DFT results

We ran PET-OMat-S (machine-learned potential) on MgGeZnSe3 (P3m1) (remark: without LO-TO splitting) and found that its maximum zone-center phonon frequency (no LO-TO splitting) is 250 cm^-1.